Simulation summary

* W2MoSe6 [P3m1]: r2SCAN and r2SCAN+rVV10 maximum Pockels coefficient r_max 0.14 pm/V, largest product of the cubed refractive index and the Pockels coefficient 1.85 pm/V, maximum n³r/ε with ε along the applied field 0.33 pm/V
* SrZn2WN4 [I-42m]: r²SCAN maximum Pockels coefficient r_max 4.66 pm/V, largest product of the cubed refractive index and the Pockels coefficient 75.9 pm/V, maximum n³r/ε with ε along the applied field 4.37 pm/V
* orthorhombic Ca2LaTaN4 [No. 31]: r²SCAN maximum Pockels coefficient r_max 4.88 pm/V, largest product of the cubed refractive index and the Pockels coefficient 62.3 pm/V, maximum n³r/ε with ε along the applied field 3.79 pm/V
* tetragonal C6H4MoN6O8Zn2 [No. 121]: r2SCAN and r2SCAN+rVV10 maximum Pockels coefficient r_max 0.55 pm/V, largest product of the cubed refractive index and the Pockels coefficient 1.96 pm/V, maximum n³r/ε with ε along the applied field 0.56 pm/V
* tetragonal Ag2MgSiS4 [No. 121]: r²SCAN maximum Pockels coefficient r_max 1.64 pm/V, largest product of the cubed refractive index and the Pockels coefficient 20.4 pm/V, maximum n³r/ε with ε along the applied field 2.63 pm/V
* orthorhombic ordered ZrSe1.5S0.5 [No. 31]: r2SCAN and r2SCAN+rVV10 maximum Pockels coefficient r_max 4.15 pm/V, largest product of the cubed refractive index and the Pockels coefficient 91.2 pm/V, maximum n³r/ε with ε along the applied field 7.09 pm/V
* tetragonal Zr3SiO8 [No. 121]: r²SCAN maximum Pockels coefficient r_max 3.08 pm/V, largest product of the cubed refractive index and the Pockels coefficient 30.2 pm/V, maximum n³r/ε with ε along the applied field 1.41 pm/V
* orthorhombic Ag2S3 [No. 43]: r2SCAN and r2SCAN+rVV10 maximum Pockels coefficient r_max 2.42 pm/V, largest product of the cubed refractive index and the Pockels coefficient 50.7 pm/V, maximum n³r/ε with ε along the applied field 5.56 pm/V